Mg3ZnSi4N8 (space group #1), neutral N-site vacancy (V_N) (site 4 of 8), 32-atom cell / GGA-PBEsol / total magnetic moment per cell: 1 μ_B / largest local spin magnetic moment μ_spin: 0.064 μ_B
Hf3ZrO8 (space group #25), neutral Hf-site vacancy (V_Hf) (site 1 of 2), 24-atom cell / optB86b-vdW / total magnetic moment per cell: 4 μ_B / largest local spin magnetic moment μ_spin: 0.584 μ_B
Ge3SiO8 (space group R-3), Sb substituting for Ge, 1 in 6 / r²SCAN (remark: doubtful: the moment doesn't fit the electron count, so bands are partly filled on this k-mesh) / total magnetic moment per cell: 0.724 μ_B / largest local spin magnetic moment μ_spin: 0.243 μ_B
Zn2Mn3O8 (space group #186), Al-on-Zn substitution (Al_Zn) (6-fold site), 1 in 4 / GGA-PBEsol / total magnetic moment per cell: 17 μ_B / largest local spin magnetic moment μ_spin: 2.274 μ_B
Ag2ZnO4 (space group I41/amd), neutral Cu interstitial, 28-atom cell / PBEsol+U / total magnetic moment per cell: 1 μ_B / largest local spin magnetic moment μ_spin: 0.569 μ_B
2H ε-GaSe, neutral Ga-site vacancy (V_Ga) (site 2 of 2), under -0.75% of biaxial strain in the (0001) plane, 32-atom cell / PBE+D3(BJ) (remark: doubtful) / total magnetic moment per cell: 0.444 μ_B / largest local spin magnetic moment μ_spin: 0.026 μ_B
WMoSeTe3 (space group #156), P-on-Se substitution (P_Se), 1 in 4 / rev-vdW-DF2 (remark: doubtful: the moment doesn't fit the electron count, so bands are partly filled on this k-mesh) / total magnetic moment per cell: 0.555 μ_B / largest local spin magnetic moment μ_spin: 0.067 μ_B
Zr3GeO8 (space group #65), neutral Zr-site vacancy (V_Zr) (site 1 of 2), 24-atom cell / optB88-vdW / total magnetic moment per cell: 4 μ_B / largest local spin magnetic moment μ_spin: 0.791 μ_B
RuCo3Al4 (space group #123), neutral Co on the Al site (Co_Al) (8-fold site), 32-atom cell / GGA-PBEsol (remark: doubtful) / total magnetic moment per cell: 4.413 μ_B
naquite (FeSi), As-on-Si substitution (As_Si), 1 in 16 / GGA-PBEsol / total magnetic moment per cell: 1 μ_B / largest local spin magnetic moment μ_spin: 0.141 μ_B
InAl4P3As2 (space group #8), neutral P-site vacancy (V_P) (next to 3 Al and 1 In), 30-atom cell / SCAN (remark: doubtful) / total magnetic moment per cell: 0.333 μ_B / largest local spin magnetic moment μ_spin: 0.030 μ_B
ilmenite-type ZnGeO3, Ga-on-Ge substitution (Ga_Ge), 25% Ga / TASK / total magnetic moment per cell: 1 μ_B / largest local spin magnetic moment μ_spin: 0.104 μ_B
Si4C3Ge (space group #186), neutral Si-site vacancy (V_Si) (site 1 of 2), 32-atom cell / GGA-PBEsol (remark: doubtful: the moment doesn't fit the electron count, so bands are partly filled on this k-mesh) / total magnetic moment per cell: 0.811 μ_B / largest local spin magnetic moment μ_spin: 0.195 μ_B
BiSb3Se4Te2, neutral Bi-on-Se antisite (site 2 of 4) in a sheet, 20-atom cell / LDA (remark: doubtful) / total magnetic moment per cell: 0.196 μ_B / largest local spin magnetic moment μ_spin: 0.050 μ_B
MgZnO2 (space group #166), Cu-on-Mg substitution (Cu_Mg), under -1.6% of biaxial strain in the (0001) plane ({111} on the underlying cubic axes), 1 in 7 / GGA-PBE / total magnetic moment per cell: 0.998 μ_B / largest local spin magnetic moment μ_spin: 0.565 μ_B
GeSi2N4 (space group #122), neutral Si-site vacancy (V_Si), 28-atom cell / GGA-PBEsol / total magnetic moment per cell: 4 μ_B / largest local spin magnetic moment μ_spin: 0.465 μ_B